First-principles data

Compound; Space group; Case; Theory; Result
Ti4Bi2Sb5As; Amm2; -; DFT-PBEsol; lowest optical phonon at the zone centre (negative if imaginary) 64.31 cm⁻¹
NbRu2Al; Fm-3m, #225; -; DFT (r2SCAN); lowest optical phonon at the zone centre (negative if imaginary) 204.8 cm⁻¹
B2 PdAl; Pm-3m, #221; +2.25% shear deformation between [110] and [001]; AM05; lowest optical phonon at the zone centre (negative if imaginary) 229.7 cm⁻¹
Hf2ZrIr6Pt3; C2/m, #12; (001) in-plane biaxial strain of -1.5%; DFT (r2SCAN); lowest optical phonon at the zone centre (negative if imaginary) 91.11 cm⁻¹
Mg3ZnSe2Te2; R3m, #160; in the Cd3ZnSe2Te2 lattice; DFT (r2SCAN); lowest optical phonon at the zone centre (negative if imaginary) 37.25 cm⁻¹
Cu2CdCl4; P-42m, #111; -; DFT (r2SCAN); lowest optical phonon at the zone centre (negative if imaginary) 37.44 cm⁻¹
K2CaZrS4; P2/m; -; DFT-PBEsol; lowest optical phonon at the zone centre (negative if imaginary) 76.05 cm⁻¹
Sr2AlVO6; Fm-3m, #225; -; PET-MAD-S 1.6 (machine-learned potential); lowest optical phonon at the zone centre (negative if imaginary) 143.9 cm⁻¹
Sn7Si9; R3m, #160; -; PET-OMAD-S (machine-learned potential); lowest optical phonon at the zone centre (negative if imaginary) 20.73 cm⁻¹
TaNbCu3Ti3; P4mm, #99; -; DFT-PBEsol; lowest optical phonon at the zone centre (negative if imaginary) 98.20 cm⁻¹
Cs2TeS2; Cmc21, #36; -; PET-OMat-S (machine-learned potential); lowest optical phonon at the zone centre (negative if imaginary) 30.14 cm⁻¹
LiCuSc2Se4; I-42m, #121; +3.6% shear deformation between [100] and [001]; DFT (r2SCAN); "lowest optical phonon at the zone centre (negative if imaginary) 60.02 cm⁻¹; mean electronic relative permittivity 6.238; long-wavelength refractive index (mean over directions) 2.498"
LiCu2Sb2; I4/mmm; -; PET-OMat-S (machine-learned potential); lowest optical phonon at the zone centre (negative if imaginary) -98.53 cm⁻¹
InGa4P2Sb3; R3m, #160; -; PET-MAD-S 1.6 (machine-learned potential); lowest optical phonon at the zone centre (negative if imaginary) 35.38 cm⁻¹
TiMnGa; I4mm; on the lattice of VMnGa; hybrid DFT (HSE06); lowest optical phonon at the zone centre (negative if imaginary) 223.6 cm⁻¹
MnRuNiAl; F-43m; -; AM05; lowest optical phonon at the zone centre (negative if imaginary) 208.1 cm⁻¹
TiSn2Se6; C2/m, #12; -; r²SCAN+rVV10; lowest optical phonon at the zone centre (negative if imaginary) -109.8 cm⁻¹
RuAl2; I4/mmm; -; vdW-DF2; lowest optical phonon at the zone centre (negative if imaginary) 225.9 cm⁻¹
Ca2PtAuP2; P-6m2, #187; -; DFT (r2SCAN); lowest optical phonon at the zone centre (negative if imaginary) 56.39 cm⁻¹
SrZnAs; C2/m, #12; -; hybrid DFT (HSE06); lowest optical phonon at the zone centre (negative if imaginary) 90.09 cm⁻¹
CdAl2; Fm-3m, #225; -; SOGGA; lowest optical phonon at the zone centre (negative if imaginary) 207.3 cm⁻¹
chalcopyrite CuAlSe2; -; ε = +2.25% along [110], all other strain components zero; LC-ωPBE; lowest optical phonon at the zone centre (negative if imaginary) 67.84 cm⁻¹
Zn2SnS2Se; P3m1; -; DFT (r2SCAN); "lowest optical phonon at the zone centre (negative if imaginary) 16.18 cm⁻¹; mean electronic relative permittivity 6.011; long-wavelength refractive index (mean over directions) 2.452"
HfPdAgAl; F-43m, #216; -; HISS+SOC; lowest optical phonon at the zone centre (negative if imaginary) 99.81 cm⁻¹
SrW2Si2C; P4/mmm; -; MACE-MPA-0 (machine-learned potential); lowest optical phonon at the zone centre (negative if imaginary) 97.72 cm⁻¹
TiS3; Cmcm; +0.75% biaxial strain in the (010) plane; r²SCAN+D3(BJ); lowest optical phonon at the zone centre (negative if imaginary) 72.10 cm⁻¹
Cd2Zn5S4Se3; R3m, #160; -; DFT-PBEsol; lowest optical phonon at the zone centre (negative if imaginary) 25.48 cm⁻¹
Ag5Sn; P-62m; -; PET-OMat-S (machine-learned potential); lowest optical phonon at the zone centre (negative if imaginary) 53.25 cm⁻¹
V3Pd2; I4/mmm, #139; in the V3Au2 lattice; hybrid DFT (HSE06); lowest optical phonon at the zone centre (negative if imaginary) 60.90 cm⁻¹
Tl2PbI4; C2/m; -; DFT (r2SCAN); lowest optical phonon at the zone centre (negative if imaginary) 20.82 cm⁻¹
Ag2GeS2Te; Cmc21, #36; +3% shear deformation between [010] and [001]; DFT-PBEsol; lowest optical phonon at the zone centre (negative if imaginary) 22.56 cm⁻¹
Sr2Pd2Ag; Immm, #71; +1.5% shear deformation between [010] and [100]; MACE-MPA-0 (machine-learned potential); lowest optical phonon at the zone centre (negative if imaginary) 64.57 cm⁻¹